DFT results

## Sr2Pd7Al12 in P-6
r²SCAN results
average Bader volume per Sr atom: 18.1 Å³
average Bader volume per Pd atom: 29.6 Å³
average Bader volume per Al atom: 10.0 Å³

## TiCoGe in Pnma
r²SCAN results
calculated band gap: 0.0 eV